Relaxed structures from a DFT study of these cases:
- N on O's site with added H near the interface of amorphous Al2O3 on amorphous InGaZnO4
- N on O's site near the interface of amorphous Al2O3 on amorphous InGaZnO4

They can include metastable forms and reference structures, such as a clean host or a free molecule. Learned potentials proposed many of the starting structures, and made any amorphous part.

A periodic cell (Al52Ga20HIn20NO157Zn20), relaxed in r2SCAN:
271
Lattice="11 0 0 0 11 0 0 0 25.6374" pbc="T T T"
O 7.544 9.473 0.195
O 0.263 9.893 0.179
Ga 8.291 3.706 0.3
In 2.534 3.9 0.501
Zn 6.904 0.248 0.63
Zn 3.532 0.58 0.677
O 5.695 7.172 0.655
Ga 5.676 5.267 1.02
In 3.546 7.453 1.034
In 9.391 9.052 0.978
O 8.973 5.276 1.077
O 1.378 7.703 1.095
O 5.819 3.198 1.161
In 10.952 6.106 1.162
O 3.825 5.34 1.291
O 9.043 2.604 1.615
Zn 10.949 2.864 1.632
O 3.321 9.873 1.614
O 0.386 0.935 1.681
O 3.028 2.175 1.721
Zn 1.453 9.626 1.762
O 0.946 4.414 2.174
O 5.845 0.327 2.327
O 9.667 7.52 2.453
O 8.799 10.481 2.475
Ga 5.814 2.145 2.601
O 6.378 5.491 2.793
Zn 8.485 5.751 2.946
Ga 10.372 0.234 3.012
O 4.242 7.662 3.019
Ga 2.811 2.07 3.526
Zn 8.905 2.823 3.541
O 0.463 9.714 3.465
In 4.252 9.815 3.463
O 1.062 6.681 3.628
O 7.164 2.099 3.9
O 4.587 2.718 3.901
Zn 4.913 4.722 3.903
Ga 10.77 7.952 3.87
Ga 1.309 4.829 3.99
In 7.324 10.923 4.038
In 6.096 7.274 4.067
O 9.476 4.521 4.179
Zn 2.867 7.08 4.24
O 6.074 9.309 4.248
O 3.038 0.411 4.383
O 10.065 1.352 4.405
O 1.529 2.962 4.451
O 3.179 5.166 4.594
O 7.98 6.784 4.832
O 2.955 8.813 5.11
Zn 1.565 10.147 5.086
O 6.296 4.296 5.399
Ga 5.747 2.542 5.508
O 10.578 8.176 5.654
O 8.393 10.165 5.704
O 6.043 0.733 5.778
Zn 0.082 3.13 5.888
In 8.411 4.855 5.945
O 0.856 5.035 5.875
O 5.177 6.896 5.916
Zn 3.868 0.731 6.182
In 9.763 0.602 6.367
In 8.603 8.12 6.397
O 9.285 2.79 6.629
In 2.719 4.152 6.6
Zn 0.288 6.65 6.718
O 0.666 10.731 6.667
N 4.178 2.596 6.752
In 3.848 8.089 6.909
Zn 5.677 5.361 7.007
O 9.423 6.274 7.303
O 4.285 10.223 7.271
O 1.247 2.867 7.444
In 6.667 10.659 7.477
O 1.706 7.763 7.617
O 7.308 4.574 7.811
O 7.127 8.614 7.752
O 3.924 5.407 7.908
Ga 0.852 9.418 7.93
O 8.601 0.504 8.112
In 8.127 2.638 8.471
O 6.259 1.748 8.645
Ga 4.59 2.469 8.561
O 10.238 9.152 8.79
Zn 8.515 5.612 8.983
O 4.267 8.181 8.991
Ga 4.056 10.054 9.125
In 0.324 3.213 9.219
O 2.102 9.813 9.305
O 3.73 0.966 9.589
O 9.393 3.869 9.614
Zn 2.283 7.688 9.627
O 5.926 10.273 9.561
O 0.115 1.199 9.725
Ga 4.407 5.42 9.711
In 6.448 8.127 9.691
O 6.095 6.07 9.987
In 9.532 10.936 9.972
O 4.429 3.541 10.079
O 1.831 4.228 10.112
O 8.457 7.107 10.216
Zn 1.75 0.413 10.28
Ga 10.075 7.98 10.275
Zn 6.415 0.925 10.518
H 4.05 1.084 10.511
O 0.614 7.054 10.502
O 8.23 1.471 10.574
O 3.327 6.486 10.822
Ga 2.944 3.216 11.235
O 9.799 9.441 11.418
O 2.237 1.586 11.711
O 5.887 8.666 11.731
In 9.17 2.838 11.803
In 1.356 5.546 11.782
Zn 7.363 6.139 11.768
O 3.35 9.443 11.843
Ga 4.313 7.581 12.013
O 5.309 1.188 12.08
O 10.963 3.807 12.136
O 8.11 4.523 12.399
Zn 5.002 10.311 12.501
O 2.984 4.365 12.608
O 10.189 1.18 12.835
O 5.696 6.494 12.861
Ga 1.012 1.355 13.091
O 8.302 7.711 13.22
Ga 9.717 8.916 13.207
Ga 2.254 9.118 13.328
Zn 4.476 5.058 13.5
O 3.197 7.391 13.492
O 0.516 8.282 13.479
Ga 5.946 2.022 13.598
O 7.805 2.178 13.738
Ga 6.568 8.13 13.676
O 0.638 5.615 13.77
O 5.876 3.804 13.944
Al 10.988 4.017 13.914
O 1.56 10.804 13.889
Al 7.725 4.092 14.069
O 6.189 9.991 14.053
O 1.034 2.675 14.335
Al 0.643 7.027 14.745
O 9.503 9.935 14.701
In 9.303 1.041 14.809
O 9.456 3.872 14.824
O 7.435 5.568 15.098
O 3.121 9.263 15.104
O 5.289 1.406 15.263
O 4.105 5.719 15.396
Al 3.649 7.54 15.358
O 5.693 7.606 15.362
Al 1.953 10.465 15.637
Al 6.152 10.864 15.593
O 10.207 7.247 15.702
O 1.985 6.811 15.815
O 3.068 3.417 15.859
Al 5.801 5.741 15.902
Al 1.396 2.558 16.107
Al 2.482 5.072 16.132
Al 8.634 6.495 16.073
O 7.764 0.32 16.187
Al 9.823 8.984 16.209
O 2.238 1.026 16.289
O 10.531 1.891 16.409
Al 4.603 2.736 16.357
O 0.691 4.281 16.382
O 8.168 8.228 16.413
O 0.51 9.665 16.365
Al 9.826 3.585 16.673
O 5.737 4.085 16.748
O 5.527 9.786 16.827
Al 6.493 8.231 16.96
O 8.062 2.806 17.204
O 8.915 5.14 17.215
O 3.944 7.705 17.332
O 6.624 6.371 17.434
Al 7.264 4.319 17.616
Al 7.87 1.151 17.743
O 2.733 10.204 17.714
O 4.318 1.907 17.883
O 2.584 5.231 17.901
Al 4.19 9.345 17.868
Al 2.648 1.072 18.131
O 1.527 2.539 18.102
Al 1.006 9.597 18.07
Al 2.724 6.903 18.349
O 10.129 9.084 18.442
O 10.275 3.481 18.519
Al 1.112 4.325 18.493
O 1.354 7.97 18.586
O 6.49 0.542 18.666
O 9.305 0.8 18.715
Al 10.874 1.787 18.692
O 6.725 8.505 18.741
O 0.082 5.755 18.833
O 0.823 0.18 18.855
Al 9.438 5.036 19.201
Al 7.187 6.788 19.167
Al 10.67 7.429 19.245
O 7.45 4.721 19.339
O 8.922 6.834 19.356
Al 5.115 1.519 19.453
O 4.546 9.366 19.65
Al 9.465 10.287 19.613
Al 6.376 9.983 19.795
O 3.343 0.91 19.874
O 3.442 6.77 19.963
O 1.817 4.267 20.299
O 5.961 2.807 20.447
O 5.936 6.391 20.371
O 0.409 1.888 20.483
O 7.992 10.174 20.507
Al 0.948 0.175 20.724
Al 4.834 7.774 20.744
Al 6.138 4.621 20.774
O 2.071 9.761 20.845
O 5.561 0.361 20.887
O 9.765 4.697 20.927
Al 3.75 10.495 20.937
Al 2.921 5.464 21.021
O 0.101 7.463 20.973
O 10.431 10.313 21.055
Al 1.279 3.022 21.434
O 6.189 8.784 21.479
O 4.347 4.569 21.626
Al 1.665 8.155 21.743
Al 6.575 1.669 21.803
Al 0.053 5.768 21.784
O 3.604 8.241 22.012
O 1.817 6.272 22.146
Al 7.585 9.619 22.132
O 8.245 2.336 22.226
O 7.175 4.843 22.29
Al 8.862 4.186 22.369
O 0.975 0.421 22.545
O 2.662 2.445 22.47
O 0.432 3.974 22.627
O 3.852 10.936 22.751
Al 4.108 3.363 22.903
Al 10.59 10.202 22.852
O 6.985 0.105 23.017
O 9.044 9.06 22.989
O 5.588 2.404 23.116
O 9.775 5.916 23.069
O 0.75 8.818 23.245
Al 2.447 0.851 23.29
O 5.015 6.425 23.634
Al 4.136 7.897 23.624
Al 6.569 5.739 23.695
Al 9.265 7.435 23.737
Al 5.333 10.818 23.726
Al 8.674 1.699 23.84
O 9.971 0.516 24.168
O 9.297 3.521 24.189
O 7.571 7.142 24.19
O 5.341 9.116 24.245
Al 0.08 3.937 24.314
O 4.019 3.442 24.681
O 2.82 8.043 24.753
O 2.141 0.554 24.96
Al 5.691 2.635 25.002
Al 1.026 8.359 24.973
O 6.673 4.577 25.077
O 5.174 0.803 25.214
O 7.484 1.944 25.161
O 0.985 5.143 25.206
O 10.258 7.628 25.198
Al 6.536 8.202 25.182
O 0.565 2.578 25.333
Al 0.42 0.737 25.456

A periodic cell (Al52Ga20HIn20NO157Zn20), relaxed in r2SCAN:
271
Lattice="11 0 0 0 11 0 0 0 25.6374" pbc="T T T"
O 7.545 9.472 0.193
O 0.266 9.892 0.179
Ga 8.29 3.705 0.299
In 2.536 3.9 0.498
Zn 6.914 0.247 0.636
O 5.691 7.169 0.644
Zn 3.539 0.576 0.687
Ga 5.679 5.269 1.019
In 3.55 7.452 1.035
In 9.392 9.052 0.976
O 8.976 5.273 1.072
O 1.382 7.704 1.096
O 5.825 3.202 1.157
In 10.954 6.107 1.17
O 3.828 5.337 1.295
O 9.039 2.602 1.614
Zn 10.943 2.863 1.628
O 3.324 9.861 1.608
O 0.386 0.937 1.681
O 3.027 2.177 1.717
Zn 1.454 9.626 1.764
O 0.944 4.405 2.171
O 5.844 0.324 2.328
O 9.655 7.52 2.452
O 8.787 10.485 2.469
Ga 5.807 2.144 2.591
O 6.381 5.503 2.792
Zn 8.474 5.757 2.939
Ga 10.363 0.236 3.003
O 4.249 7.653 3.023
Ga 2.805 2.078 3.521
Zn 8.899 2.832 3.538
O 0.45 9.715 3.456
In 4.246 9.804 3.461
O 1.05 6.68 3.605
O 7.156 2.108 3.892
O 4.584 2.727 3.885
Zn 4.905 4.73 3.885
Ga 10.761 7.951 3.868
Ga 1.298 4.83 3.979
In 7.32 10.927 4.038
In 6.09 7.275 4.101
O 9.468 4.532 4.173
Zn 2.854 7.079 4.231
O 6.064 9.317 4.264
O 3.031 0.408 4.356
O 10.048 1.352 4.393
O 1.528 2.963 4.464
O 3.169 5.167 4.576
O 7.979 6.796 4.846
O 2.934 8.811 5.094
Zn 1.554 10.152 5.077
O 6.292 4.319 5.392
Ga 5.759 2.561 5.488
O 10.583 8.178 5.65
O 8.382 10.162 5.715
O 6.073 0.759 5.79
Zn 0.051 3.159 5.895
In 8.402 4.869 5.942
O 0.844 5.045 5.854
O 5.151 6.891 5.938
Zn 3.885 0.72 6.134
In 9.752 0.615 6.357
In 8.623 8.117 6.418
O 9.251 2.795 6.602
In 2.698 4.13 6.558
N 4.172 2.601 6.691
Zn 0.298 6.653 6.724
O 0.652 10.745 6.653
In 3.818 8.098 6.915
Zn 5.664 5.351 7.022
O 4.316 10.202 7.201
O 9.437 6.269 7.311
O 1.211 2.902 7.45
In 6.687 10.625 7.447
O 1.696 7.773 7.609
O 7.308 4.587 7.811
O 7.132 8.587 7.758
O 3.879 5.384 7.895
Ga 0.832 9.427 7.913
O 8.594 0.518 8.108
Ga 4.498 2.3 8.492
In 8.125 2.641 8.459
O 6.239 1.835 8.704
O 10.206 9.139 8.754
Zn 8.515 5.61 8.982
O 4.234 8.241 9.004
Ga 4.034 10.167 9.067
In 0.359 3.221 9.266
O 2.058 9.809 9.297
O 3.62 0.993 9.424
O 5.929 10.3 9.505
O 9.406 3.859 9.607
Ga 4.326 5.565 9.66
Zn 2.245 7.803 9.676
In 6.408 8.151 9.692
O 0.114 1.214 9.761
O 6.037 6.091 9.95
In 9.532 10.944 9.968
O 4.54 3.587 10.118
O 2 4.084 10.125
Zn 1.839 0.513 10.186
O 8.442 7.098 10.221
Ga 10.075 7.957 10.232
Zn 6.333 0.921 10.516
H 5.42 3.495 10.517
O 0.594 6.985 10.454
O 8.193 1.446 10.59
O 3.277 6.537 10.845
Ga 2.998 3.057 11.347
O 9.823 9.42 11.381
In 1.431 5.498 11.738
O 5.867 8.737 11.724
O 2.253 1.478 11.797
In 9.169 2.825 11.778
Zn 7.47 6.233 11.848
O 3.326 9.431 11.891
Ga 4.302 7.638 12.03
O 5.319 1.279 12.123
O 10.985 3.795 12.073
O 8.104 4.52 12.374
Zn 4.946 10.397 12.473
O 3.072 4.333 12.595
O 10.173 1.183 12.841
O 5.711 6.543 12.835
Ga 0.991 1.292 13.125
O 8.274 7.735 13.187
Ga 9.73 8.902 13.158
Ga 2.239 9.108 13.369
Zn 4.512 5.108 13.509
O 3.208 7.374 13.517
O 0.512 8.245 13.459
Ga 5.968 2.046 13.652
O 0.702 5.575 13.727
Ga 6.542 8.187 13.669
O 7.823 2.201 13.772
Al 0.005 3.996 13.86
O 5.9 3.837 13.95
O 1.5 10.758 13.961
Al 7.752 4.106 14.063
O 6.147 10.029 14.051
O 1.048 2.668 14.318
O 9.496 9.926 14.643
Al 0.652 6.979 14.713
In 9.296 1.034 14.813
O 9.489 3.907 14.8
O 7.449 5.579 15.092
O 3.108 9.247 15.133
O 5.302 1.426 15.304
O 4.12 5.718 15.414
Al 3.648 7.53 15.375
O 5.707 7.616 15.365
O 10.197 7.221 15.643
Al 6.142 10.87 15.608
Al 1.944 10.44 15.701
O 1.977 6.792 15.81
O 3.071 3.412 15.866
Al 5.819 5.743 15.909
Al 1.397 2.552 16.1
Al 2.487 5.065 16.141
Al 8.634 6.487 16.09
Al 9.824 8.965 16.116
O 7.77 0.291 16.192
O 2.235 1.022 16.303
O 10.532 1.892 16.379
Al 4.601 2.744 16.39
O 0.7 4.274 16.4
O 8.193 8.235 16.421
O 0.468 9.655 16.402
Al 9.847 3.587 16.66
O 5.745 4.09 16.766
O 5.52 9.784 16.838
Al 6.509 8.242 16.964
O 8.071 2.787 17.185
O 8.922 5.126 17.215
O 3.944 7.692 17.338
O 6.653 6.384 17.428
Al 7.282 4.293 17.622
Al 7.879 1.136 17.745
O 2.707 10.182 17.704
O 4.305 1.907 17.905
O 2.593 5.223 17.909
Al 4.176 9.336 17.869
Al 2.632 1.062 18.148
O 1.52 2.534 18.114
Al 0.97 9.577 18.113
Al 2.731 6.892 18.365
O 10.27 3.47 18.52
Al 1.115 4.32 18.495
O 1.362 7.95 18.601
O 10.158 9.073 18.551
O 6.492 0.54 18.668
O 9.313 0.793 18.724
Al 10.877 1.788 18.723
O 6.742 8.508 18.745
O 0.084 5.745 18.846
O 0.835 0.185 18.872
Al 9.443 5.021 19.215
Al 7.196 6.788 19.168
O 7.457 4.7 19.34
Al 10.672 7.418 19.277
O 8.925 6.814 19.37
Al 5.111 1.507 19.465
O 4.546 9.354 19.648
Al 9.464 10.292 19.649
Al 6.377 9.979 19.8
O 3.338 0.887 19.885
O 3.454 6.761 19.974
O 1.825 4.264 20.306
O 5.943 6.381 20.363
O 0.41 1.89 20.505
O 5.962 2.795 20.452
O 7.985 10.187 20.526
Al 0.951 0.176 20.747
Al 4.842 7.764 20.749
Al 6.142 4.611 20.772
O 5.559 0.349 20.892
O 9.774 4.68 20.941
O 2.058 9.749 20.851
Al 2.929 5.458 21.03
O 0.1 7.447 21.001
Al 3.745 10.469 20.951
O 10.424 10.34 21.09
Al 1.291 3.023 21.445
O 6.197 8.772 21.479
O 4.356 4.562 21.626
Al 6.577 1.657 21.807
Al 0.065 5.753 21.804
Al 1.663 8.149 21.756
O 3.611 8.257 22.01
Al 7.584 9.613 22.145
O 8.245 2.328 22.229
O 1.833 6.271 22.159
O 7.177 4.839 22.289
Al 8.858 4.177 22.375
O 2.673 2.441 22.473
O 0.987 0.419 22.565
O 0.456 3.981 22.639
O 3.855 10.931 22.76
Al 4.117 3.359 22.904
Al 10.593 10.204 22.874
O 6.985 0.101 23.025
O 9.046 9.056 23
O 5.592 2.396 23.12
O 9.779 5.904 23.083
Al 2.458 0.853 23.303
O 0.752 8.816 23.255
O 5.017 6.426 23.614
Al 4.139 7.898 23.622
Al 6.569 5.739 23.691
Al 9.269 7.428 23.742
Al 5.335 10.818 23.735
Al 8.676 1.696 23.843
O 9.972 0.515 24.178
O 9.3 3.515 24.187
O 7.572 7.139 24.188
O 5.344 9.114 24.245
Al 0.08 3.944 24.32
O 4.024 3.443 24.681
O 2.823 8.038 24.752
O 2.149 0.557 24.972
Al 5.694 2.633 25.002
Al 1.03 8.355 24.978
O 6.675 4.577 25.072
O 5.177 0.802 25.222
O 7.486 1.942 25.162
O 0.987 5.147 25.212
O 10.26 7.626 25.203
Al 6.54 8.201 25.181
O 0.568 2.58 25.333
Al 0.426 0.739 25.459

A periodic cell (Al52Ga20HIn20NO157Zn20, charge +6), relaxed in r2SCAN:
271
Lattice="11 0 0 0 11 0 0 0 25.6374" pbc="T T T"
O 0.332 10.21 0.131
Ga 8.37 3.622 0.154
O 7.483 9.51 0.281
In 2.547 3.819 0.441
Zn 3.612 0.514 0.676
Zn 6.848 0.289 0.779
O 5.728 7.127 0.75
In 9.414 9.351 0.927
Ga 5.695 5.184 0.978
In 3.566 7.515 0.999
O 9.032 5.191 1.117
In 10.851 6.339 1.09
O 1.37 7.893 1.137
O 5.845 3.154 1.193
Zn 10.977 2.49 1.322
O 3.81 5.254 1.409
O 9.118 2.527 1.51
O 3.314 9.823 1.597
Zn 1.394 9.872 1.79
O 3.505 2.062 1.982
O 1.315 3.61 2.23
O 9.447 7.671 2.344
O 0.786 0.909 2.407
O 5.778 0.342 2.509
O 8.808 10.66 2.528
Zn 8.234 5.965 2.647
Ga 5.385 2.183 2.666
O 6.245 5.411 2.823
O 4.118 7.539 3.043
Ga 10.349 0.187 3.338
Ga 2.191 1.853 3.266
Zn 8.933 2.86 3.35
Zn 4.245 4.773 3.3
O 0.673 6.386 3.288
In 4.247 9.836 3.42
O 0.301 9.547 3.562
O 7.225 2.158 3.775
Ga 0.946 4.577 3.753
Ga 10.504 7.821 3.836
Zn 2.435 7.105 3.909
In 6.033 7.222 3.943
In 7.288 10.905 4.098
O 4.809 3.125 4.282
O 10.016 4.239 4.336
O 6.006 9.233 4.324
O 2.988 0.431 4.353
O 2.722 5.237 4.524
O 7.968 6.601 4.566
O 9.9 1.296 4.699
O 1.515 2.887 4.703
O 2.785 8.753 4.876
Zn 1.534 10.205 5.001
Ga 6.324 2.643 5.327
O 10.49 7.578 5.621
Zn 10.793 2.899 5.658
O 6.032 0.849 5.767
In 8.634 5.065 5.778
O 8.358 10.055 5.82
Zn 4 0.77 6.025
H 4.757 5.954 5.958
O 5.104 6.86 5.979
In 2.673 3.917 6.198
O 7.358 3.599 6.487
O 0.66 10.514 6.639
In 9.786 0.378 6.71
In 3.556 8.322 6.697
In 8.874 8.202 6.797
O 0.708 4.395 6.929
Zn 0.288 6.293 6.982
O 3.383 2.24 7.133
O 9.848 2.427 7.24
O 4.747 4.505 7.231
O 4.383 10.226 7.187
O 9.184 6.124 7.475
O 1.653 7.642 7.479
In 6.586 10.597 7.515
O 2.998 5.465 7.902
Zn 5.838 7.008 7.855
O 7.122 8.47 7.89
Ga 0.865 9.282 7.968
N 4.176 5.182 8.141
O 8.467 0.264 8.324
In 8.02 2.478 8.427
O 6.104 1.672 8.492
O 10.175 8.786 8.509
O 4.283 8.058 8.646
Ga 4.371 2.226 8.684
In 0.15 3.212 8.807
Ga 4.05 9.955 9.137
O 0.176 1.087 9.267
Zn 8.38 5.567 9.26
O 2.099 9.604 9.299
O 6.402 6.045 9.412
Zn 2.369 7.375 9.446
O 3.714 0.752 9.547
O 9.204 3.862 9.534
O 5.917 10.134 9.683
Zn 1.831 0.461 10.034
O 1.664 3.909 9.972
O 4.452 3.463 10.116
In 6.846 8.304 10.133
Ga 10.201 7.921 10.2
In 9.597 0.24 10.324
O 0.633 6.83 10.307
Ga 4.957 5.281 10.417
Zn 6.165 0.97 10.515
O 8.001 1.627 10.524
O 8.555 7.109 10.459
O 3.497 6.446 10.666
Ga 2.881 3.047 11.157
O 9.87 9.4 11.257
O 2.174 1.455 11.643
In 1.161 5.29 11.666
In 9.079 2.894 11.791
O 3.465 9.343 11.788
Ga 4.311 7.507 12.002
O 5.57 5.911 12.086
O 5.973 8.505 12.072
O 5.279 1.201 12.181
O 10.144 0.979 12.277
O 10.917 3.647 12.272
Zn 7.643 6.349 12.294
O 2.891 4.295 12.464
O 8.148 4.583 12.478
Zn 4.886 10.376 12.594
Ga 0.882 1.244 12.907
Ga 9.867 9.065 13.099
O 8.354 7.908 13.27
Ga 2.288 9.087 13.25
O 0.546 8.261 13.358
Zn 4.38 4.888 13.484
O 3.262 7.335 13.464
Ga 6 1.984 13.648
O 0.499 5.604 13.643
O 7.879 2.155 13.682
O 1.504 10.739 13.783
Ga 6.752 8.54 13.914
O 5.899 3.783 13.994
Al 10.973 3.986 14.111
Al 7.719 4.076 14.12
O 6.233 10.276 14.119
O 0.618 2.308 14.361
Al 0.602 6.999 14.635
O 9.537 10.091 14.569
In 9.35 1.186 14.914
O 9.358 3.776 14.917
O 7.446 5.659 15.009
O 3.105 9.266 15.025
O 5.341 1.504 15.346
O 4.135 5.723 15.324
Al 3.628 7.54 15.301
O 5.721 7.666 15.251
Al 1.917 10.469 15.55
O 10.179 7.308 15.602
Al 6.186 0.007 15.74
O 3.026 3.415 15.717
O 1.96 6.795 15.688
Al 5.823 5.78 15.862
O 0.639 4.261 15.974
Al 2.424 5.068 16.033
Al 9.812 9.055 16.041
Al 1.352 2.523 16.067
Al 8.62 6.556 16.066
O 2.206 1.015 16.248
O 7.844 0.374 16.262
Al 4.588 2.833 16.337
O 8.148 8.344 16.285
O 0.462 9.71 16.328
O 10.509 1.923 16.618
Al 9.785 3.634 16.749
O 5.748 4.17 16.765
O 5.52 9.806 16.825
Al 6.51 8.288 16.958
O 8.933 5.212 17.203
O 8.068 2.872 17.289
O 3.934 7.702 17.254
O 6.693 6.453 17.378
Al 7.277 4.392 17.651
O 2.709 10.207 17.678
Al 7.906 1.217 17.82
O 4.271 1.978 17.837
O 2.465 5.244 17.799
Al 4.156 9.346 17.831
O 1.535 2.615 18.044
Al 0.97 9.623 18.039
Al 2.628 1.083 18.084
Al 2.709 6.904 18.293
O 10.177 9.131 18.54
O 6.471 0.59 18.643
Al 10.88 1.827 18.633
O 10.328 3.577 18.576
O 1.367 7.996 18.57
Al 1.181 4.33 18.685
O 6.779 8.557 18.724
O 0.857 0.237 18.835
O 9.308 0.878 18.823
O 0.155 5.765 19.071
Al 7.241 6.852 19.168
Al 9.471 5.084 19.346
Al 10.714 7.487 19.322
Al 5.074 1.576 19.377
O 7.491 4.786 19.369
O 8.97 6.872 19.398
O 4.556 9.393 19.615
Al 9.483 10.334 19.645
O 3.364 0.922 19.83
Al 6.395 10.031 19.761
O 3.487 6.769 19.879
O 1.998 4.237 20.312
O 5.968 6.454 20.349
O 5.893 2.894 20.373
O 0.502 1.936 20.525
O 8.003 10.181 20.52
Al 0.994 0.239 20.689
Al 4.831 7.809 20.684
Al 6.127 4.702 20.755
O 5.581 0.414 20.872
Al 3.809 10.536 20.91
Al 2.994 5.523 21.017
O 2.107 9.874 20.971
O 9.722 4.749 21.122
O 0.113 7.551 21.059
O 10.485 10.417 21.068
Al 1.404 3.052 21.471
O 6.149 8.817 21.471
Al 6.452 1.778 21.68
O 4.409 4.659 21.675
Al 1.707 8.188 21.78
Al 0.13 5.813 21.863
O 3.633 8.203 21.999
O 1.891 6.329 22.116
Al 7.591 9.528 22.093
O 8.146 2.2 22.18
Al 8.727 3.928 22.334
O 7.161 4.811 22.287
O 2.803 2.413 22.413
O 0.653 4.066 22.648
Al 10.53 10.079 22.779
O 3.96 10.875 22.753
O 0.97 0.481 22.857
Al 4.158 3.424 22.911
O 9.053 8.932 22.893
O 5.602 2.404 23.124
O 7.057 10.979 23.119
Al 2.634 0.867 23.265
O 0.788 8.868 23.279
O 10.241 6.017 23.403
Al 4.163 7.848 23.61
Al 8.311 1.217 23.685
Al 6.619 5.71 23.714
O 5.06 6.393 23.769
Al 9.347 7.43 23.805
Al 5.388 10.723 23.78
O 9.791 0.333 23.983
O 9.242 3.719 24.087
Al 10.975 4.23 24.229
O 7.651 7.085 24.263
O 5.358 9.039 24.3
Al 0.484 0.791 24.66
O 4.056 3.465 24.705
O 2.829 8.032 24.747
O 2.311 0.796 24.967
Al 5.727 2.612 25.021
Al 1.075 8.529 25.007
O 7.505 1.903 25.128
O 0.433 2.549 25.096
O 6.698 4.524 25.087
O 5.234 0.766 25.237
Al 6.574 8.153 25.239
O 10.264 7.877 25.273
O 0.94 5.085 25.473
